Computed values

compound, space group, system, functional, E_vac − E_VBM [eV]
orthorhombic Ca2PF(010) surface, #59, 8.5 Å thick film, LAK, 2.29
orthorhombic SrMg2CrN4(010) surface, #31, 11.2 Å thick film, r2SCAN+rVV10, 4.24
MgVI4, -, "neutral I vacancy (next to 1 Mg and 2 V) in a sheet, 36-atom cell", HSEsol, 4.56
orthorhombic Na3Ca2TaO6(001) surface, #70, 14.6 Å thick film, r2SCAN, 3.87